[ωB97X-D3(BJ)] gas-phase silylation reaction WOF4 + Si2Cl6 → WO(SiCl3)F3 + SiCl3F: W-Si distance (new bond in the first product) = 2.56 Å, W-Si Mayer bond order (new bond in the first product) = 0.85, Hirshfeld charge on the W in the first product = 0.81 e, Si-F distance (new bond in the second product) = 1.58 Å, Si-F Mayer bond order (new bond in the second product) = 1.18, Hirshfeld charge on the Si in the second product = 0.42 e